When an O atom (neighbours Ga at 1.89 Å (which has 4 O), Ga at 1.96 Å (4 O), Ga at 2.01 Å (4 O); 1.77 Å from the defect) at an O vacancy (charge +2; the missing O was bonded to 2 Ga and 1 Zn; nearest metals Ga at 1.8 Å, Ga at 2.0 Å, Zn at 2.3 Å, Zn at 3.0 Å and Zn at 3.7 Å) in amorphous InGaZnO4 of low density (5.24 g/cm³) (1 eV broadening, energy scale calibrated to ZnO's measured peak) is calculated with r²SCAN with a full core hole (remark: such values missed their lab check; a learned potential made the glass; includes a lasting rearrangement of the glass), the oxygen K-edge photoabsorption onset (defined by σ reaching 0.25 Mb) is 532.39 eV, the O K-edge XAS intensity-weighted average energy (IWAE, 528–548 eV) is 538.35 eV, the energy of the 1st of 2 peaks in the oxygen K-edge X-ray absorption spectrum is 534.3 eV and the position of the 2nd of 2 oxygen K-edge absorption peaks is 537.0 eV.